Calculated properties

BaSrZr2O6 [Imm2, no. 44], at 16 GPa by HSE06@PBE → calculated bandgap energy 5.6 eV
γ-Y2Si2O7 [P21/c], -0.75% biaxial strain in the (001) plane by HSE06@PBE → calculated bandgap energy 6.8 eV
Li2HfMoO6 [R3, no. 146], -1.6% biaxial strain in the (0001) plane by HSE06 → calculated bandgap energy 4.5 eV
PbTiO3 [Pm-3m, no. 221], on the lattice of PbZrO3 by GW (G0W0 from PBE) → calculated bandgap energy 2.6 eV
HgZnSnS4 [I-4, no. 82], -4.5% uniaxial strain along [110] by HSE06@PBE → calculated bandgap energy 2.0 eV
cubic BaZrO3 [Pm-3m, no. 221] by GW (G0W0 from PBE) → calculated bandgap energy 4.7 eV [experimental value: band gap = 5.3 eV (cubic perovskite)]
zinc-blende CdTe, +4.5% shear strain between [110] and [001] by GW (G0W0 from PBE) → calculated bandgap energy 1.3 eV [experimental value: unstrained CdTe (cubic, F-43m): band gap = 1.44 eV (direct)]
Zr2TiSiO8 [I-4m2, no. 119], +2% biaxial strain in the (001) plane, other dimensions held by PBEsol → calculated bandgap energy 3.4 eV